Computed values

Mg6Rh [Cmcm] by r²SCAN → magnetic moment per atom 0.00 Bohr magnetons per atom
Ac2ZnIn [Fm-3m] by r²SCAN (remark: the magnetic order is undecided) → magnetic moment per atom 0.11 Bohr magnetons per atom
LiGeSbSe3 [No. 31] by r2SCAN+rVV10 → magnetic moment per atom 0.00 Bohr magnetons per atom
ScZr5N6 [No. 12] by r²SCAN → magnetic moment per atom 0.00 Bohr magnetons per atom
Ni8Pt [No. 139] by r²SCAN → magnetic moment per atom 0.73 Bohr magnetons per atom
Zr3O2 [No. 167] by r2SCAN+rVV10 → magnetic moment per atom 0.00 Bohr magnetons per atom
ZrGeTe [No. 129] by DFT-LDA → magnetic moment per atom 0.00 Bohr magnetons per atom
Ti4NiSi4 [No. 62] by r²SCAN → magnetic moment per atom 0.00 Bohr magnetons per atom
CaCu3Ni4V16O48 [C2] by HSE (remark: the magnetic order is undecided) → magnetic moment per atom 0.15 Bohr magnetons per atom
MgZr8 [No. 63] by GGA-PBEsol → magnetic moment per atom 0.00 Bohr magnetons per atom
Ba2SrTi2O7 [No. 139] by r²SCAN → magnetic moment per atom 0.00 Bohr magnetons per atom
LaRhGe [No. 62] by GGA-PBEsol → magnetic moment per atom 0.00 Bohr magnetons per atom
Cu8N [No. 225] by r²SCAN → magnetic moment per atom 0.00 Bohr magnetons per atom
Mn2Se3 [No. 12] by r²SCAN → magnetic moment per atom 1.60 Bohr magnetons per atom
Ni2Mo3Se4 [No. 2] by r²SCAN (remark: the magnetic order is undecided) → magnetic moment per atom 0.27 Bohr magnetons per atom
Gd(OH)S [No. 11] by r²SCAN → magnetic moment per atom 0.00 Bohr magnetons per atom
Mg8Sc15TiO32 [No. 166] by PBE0 (remark: the magnetic order is undecided) → magnetic moment per atom 0.02 Bohr magnetons per atom
AgPtO2 [No. 10] by r²SCAN → magnetic moment per atom 0.00 Bohr magnetons per atom
ThNi5 [P6/mmm] by r²SCAN → magnetic moment per atom 0.23 Bohr magnetons per atom
KBaNi4P4 [No. 123] by r²SCAN → magnetic moment per atom 0.00 Bohr magnetons per atom
NaGeNbO5 [P21/c] by r2SCAN+rVV10 → magnetic moment per atom 0.00 Bohr magnetons per atom
HfMnFe4 [F-43m] by r²SCAN → magnetic moment per atom 1.92 Bohr magnetons per atom
CuPN2 [No. 122] by HSE → magnetic moment per atom 0.00 Bohr magnetons per atom
delafossite copper gallium oxide [No. 166] by r²SCAN → magnetic moment per atom 0.00 Bohr magnetons per atom
Mg8CrIr7F48 [No. 148] by r²SCAN (remark: the magnetic order is undecided) → magnetic moment per atom 0.08 Bohr magnetons per atom
Ga4NbO8 [No. 12] by r²SCAN → magnetic moment per atom 0.00 Bohr magnetons per atom
aluminum monoselenide [No. 166] by HSE06+D3 → magnetic moment per atom 0.00 Bohr magnetons per atom
Chevrel phase InMo6Se8 by r²SCAN → magnetic moment per atom 0.00 Bohr magnetons per atom
ordered MgSe0.5S0.5 [No. 115] by HSE → magnetic moment per atom 0.00 Bohr magnetons per atom
Zr2SbN2 [No. 194] by r²SCAN → magnetic moment per atom 0.00 Bohr magnetons per atom
Mg24Zn7CrTe32 [No. 111] by r2SCAN+rVV10 (remark: the magnetic order is undecided) → magnetic moment per atom 0.06 Bohr magnetons per atom
Pb3TiO6 [No. 36] by r²SCAN → magnetic moment per atom 0.00 Bohr magnetons per atom